CuAu-I GaAlAs$_2$, substitutional N impurity at the As site, chemically ordered alloy / r²SCAN / nitrogen Bader net charge at a total defect charge of 0 -2.01 e
wurtzite cadmium selenide (space group P6$_3$mc), substitutional N impurity at the Se site / r²SCAN+rVV10 / nitrogen Bader net charge at a total defect charge of -1 -1.35 e
cubic indium phosphide (space group F-43m), interstitial N / r²SCAN+rVV10 (remark: this charge state isn't settled) / nitrogen Bader net charge at a total defect charge of +1 -1.65 e
zinc telluride (ZnTe) (space group F-43m), substitutional N impurity at the Te site / r²SCAN+rVV10 / nitrogen Bader net charge at a total defect charge of -1 -1.45 e
H-covered 4H-SiC(0001), neutral N atom on C's site, 0.98 nm² cell / r²SCAN+rVV10 / Bader charge of the N atom (in the second atomic layer) -2.40 e / Bader charge of the N atom (in the fourth atomic layer) -2.38 e / Bader charge of the N atom (in the sixth atomic layer) -2.38 e
anatase titanium dioxide (space group I4$_1$/amd), substitutional N impurity at the O site / r²SCAN / nitrogen Bader net charge at a total defect charge of +5 0.45 e / nitrogen Bader net charge at a total defect charge of +4 0.14 e / nitrogen Bader net charge at a total defect charge of -1 -1.36 e
zinc-blende GaSb (space group F-43m), N on Sb's site / r²SCAN+rVV10 / nitrogen Bader net charge at a total defect charge of -1 -1.45 e / nitrogen Bader net charge at a total defect charge of -2 -1.47 e
rhombohedral yttrium oxyfluoride (space group R-3m), interstitial N / r²SCAN / nitrogen Bader net charge at a total defect charge of +3 0.39 e / nitrogen Bader net charge at a total defect charge of +2 0.08 e / nitrogen Bader net charge at a total defect charge of +1 -0.27 e / nitrogen Bader net charge at a total defect charge of -1 -1.12 e